[HSE06] diamond-cubic Ge, N substitutional neighboring an O interstitial (N_Ge–O_i), at the measured lattice, charge 0, C1 symmetry, local vibrational mode: the highest of 4, an asymmetric Ge-O-Ge stretch (remark: the cell may be too small): ω_harm (64-site cell, 1 k-point) = 867 cm⁻¹
[HSE06] extra O atom at an interstitial site near the amorphous HfO2/amorphous InGa3Zn2O8 interface, site 1.0 Å deep on the a-InGa3Zn2O8 side of interface 2, coordination 1 Hf + 1 In + 2 O for q = +2, 2 Hf + 1 In for q = -2 (remark: one site in one model; a metastable level; the glass itself may hold the carrier; the defect moves or rebonds away from this site; this method missed its lab check; includes rebonding): configuration-coordinate difference ΔQ between the 0 and -1 charge states = 15.1 amu^½ Å
[PBEsol] Cl diffusion along the Σ9 (114)[1-10] symmetric tilt grain boundary in fcc Rh (remark: the same calculation in r2SCAN missed its lab check; may depend on the cell's width): diffusion barrier of the Cl interstitial or interstitialcy along [22-1] = 2.55 eV
[HSE06 on r²SCAN geometries] amorphous oxide of Ga and Zn in the atomic ratio 1:1, O atom (bonded to 2 Ga and 2 Zn; 3.39 Å from the defect) at interstitial H (charge +1; as a hydroxyl; nearest metals Ga at 2.4 Å, Zn at 2.4 Å, Ga at 2.7 Å, Ga at 2.7 Å and Zn at 2.9 Å) (remark: such values missed their lab check; a learned potential made the glass; includes a lasting rearrangement of the glass): ¹⁷O quadrupolar coupling constant C_Q = 2.89 MHz
[HSE06 on r²SCAN geometries] amorphous oxide of In and Zn in the atomic ratio 5:1, In atom (bonded to 5 O; to 6 O without the defect; 2.29 Å from the defect) at an O vacancy (charge +2; the missing O was bonded to 3 In; nearest metals In at 2.3 Å, In at 2.4 Å, In at 2.4 Å, In at 3.2 Å and In at 3.5 Å) (remark: such values missed their lab check, which had only other elements; a learned potential made the glass): indium-115 quadrupolar coupling C_Q = 325 MHz
[r²SCAN] 4H-SiC, W at the Si position (W_Si), 4H phase, k site of the Si sublattice, +1 charge state, spin moment 1 μ_B (remark: rough, as its electronic state depends on the k-points): W–C distance to the 3 nearest C neighbors = 1.99 Å, harmonic tungsten–carbon stretch constant for the 3 closest carbon atoms = 16.5 eV/Å², d(W–C) for the 4th nearest C atom = 2.01 Å, W–C stretching force constant for the 4th nearest C atom = 14.7 eV/Å²
[r²SCAN with semicore states] amorphous oxide of In and Zn in the atomic ratio 1:5, O atom (bonded to 4 Zn at 1.92 to 2.01 Å), defect-free, melt-quenched sample 5 (remark: such values missed their lab check; a learned potential made the glass): ¹⁷O quadrupolar coupling constant C_Q = 1.94 MHz
[ωB97M-V/SMD//B3LYP-D4] Si(OSiH3)(CH3)2–OSiH3 + F⁻(aq) (Si–O cleavage, low-k OSG cluster model), microsolvated by 3 extra waters, 1 mol/L etchant, associative route (remark: this method missed its lab check; no saddle was found, so a constrained structure stands in for it): electronic energy of transition state 1 (silicon–fluorine bond formation) referenced to the infinitely separated reactants = -15.9 kJ/mol
[r²SCAN+rVV10] antiparallel bilayer of ZnCl2 with the CdI2 structure on top of GaS, stacking sequence AbbA AcB, sites labeled bottom to top, uppercase for anions and lowercase for cations, strained to the same lattice parameter (remark: not checked against measurements): stacking energy relative to AbbA BaC = 54.36 meV per unit cell, vertical distance between the nearest atomic planes of adjacent layers = 3.737 Å, ΔV (top vacuum − bottom vacuum) = 26.6 mV
[r²SCAN+rVV10//rev-vdW-DF2] SiH2I2(a) → SiHI2(a) + H(a) on Si-terminated t-MoSi2(112) predosed to a coverage of 5.6 I atoms/nm², slab cell with a surface area of 1.24 nm² (remark: the same calculation in rev-vdW-DF2 missed its lab check on clean surfaces' barriers; the surface itself rearranges; the barrier may be far too high, as the path may not begin at the reactant's lowest pose; the layer rearranges into a higher form than its reference, and a lower one may exist; the search may have missed a lower arrangement of the layer): intrinsic activation energy of the surface step, from the adsorbed reactant = 1.47 eV
[r²SCAN] amorphous oxide of In and Ga in the atomic ratio 1:2, In atom (bonded to 7 O; 3.41 Å from the defect) at an O vacancy holding one H (charge +1; as H on metal; the missing O was bonded to 2 Ga; nearest metals Ga at 1.8 Å, Ga at 2.0 Å, Ga at 2.7 Å, In at 3.3 Å and In at 3.6 Å) (remark: not checked against measurements; a learned potential made the glass; without the cell's charged background, about 0.2 eV higher per unit of positive charge; with the core hole its sign may differ): In 1s BE shift (initial state only) vs. mean In BE of the defect-free film = -0.07 eV, initial-state In 1s core-level binding energy shift relative to the same atom in the defect-free structure = 0.05 eV
[PBEsol] α-cristobalite SiO2(101) slab bearing 4.9 single silanols (≡Si-OH) per square nanometer of surface, band of the Hf-N stretch of NH bonded to C and Hf (one mode per cell) at the reacting site after the step O-HfCl3* + MeNH2 → O-HfCl2(NHMe)* + HCl (earlier: HfCl4 binds at O-H and loses Cl as HCl), 1.6 nm² per periodic cell (remark: not checked against measurements; another conformer than in r2SCAN+rVV10; the product may have lower forms; less sure, as it couples to atoms that were held): per-cell infrared absorption intensity for light polarized normal to the surface = 3.9 km/mol
[r²SCAN] CuAl in C2/m, no. 12, Cl at a vacancy of Al near Al on Cu's site, replacing one 2a Cu atom, cell with β = 125°: distance from the Cl defect atom to the nearest Al site of the perfect lattice = 0.96 Å
[r²SCAN+rVV10] otherwise H-covered Si(001)-2×1, reaction Br* + H* → HBr(g) (recombinative desorption) at facing atoms of two dimer rows (Si-Br and Ge-H), 2.36 nm² cell (remark: this method missed its lab check on barriers; no saddle was found): activation energy E_a = 2.98 eV
[HSE06] silicon vacancy (V_Si) in the vicinity of the Si(001)-Si2N2O interface, interface 1, 2.3 Å deep in Si, site with Si coordination number 4, μ_e at the VBM of Si, Si as the atomic reservoir (remark: one site in one model; a nearby site is lower; a lower state of another sort isn't counted; not checked against measurements): formation energy, charge state -1 = 4.61 eV
[PBEsol on HSE06 geometries] monoclinic HfO2(001) on amorphous SiO2, O vacancy (charge +2; 5.9 Å into the monoclinic HfO2 from the interface; nearest its centre are O at 2.1 Å, Hf at 2.3 Å and Hf at 2.3 Å) in a stack (remark: atoms' shifts narrowly missed their lab check; one small model of the interface): initial-state O 1s core-level shift (CLS) in binding energy due to the defect for a single atom at 2.7 Å from its centre (higher in value of 2 inequivalent sites there) = 0.53 eV, defect-induced O 1s core-level binding energy shift (initial-state approximation, mean of 2 atoms at 2.9 Å from the defect centre, lower-valued of 2 groups there) = 0.40 eV, initial-state O 1s core-level shift (CLS) in binding energy due to the defect for a single atom at 2.9 Å from its centre (higher in value of 2 inequivalent sites there) = 0.47 eV, defect-induced O 1s BE shift in the initial-state approximation (one atom, 3.0 Å from the defect center) = 0.36 eV, defect-induced O 1s BE shift in the initial-state approximation (one atom, 3.4 Å from the defect center) = 0.33 eV, defect-induced ΔE_B(Hf 4f) (initial state, one atom 3.6 Å from the defect center, lower of 2 distinct values there) = 0.32 eV